Computed values

r2SCAN+rVV10 gives the 121Sb Mössbauer resonance in Sr3Ag2Sb3 (Cmcm) a ⟨δ⟩ relative to InSb of 0.65 mm/s.